Computed values

Q: What does r²SCAN give for Lu₅Pd₂Sb in I4/mcm?
A: The formation energy is -0.81 eV/atom.

Q: What does r²SCAN give for Hf₂NiP in P2₁/m?
A: The formation energy is -1.04 eV/atom.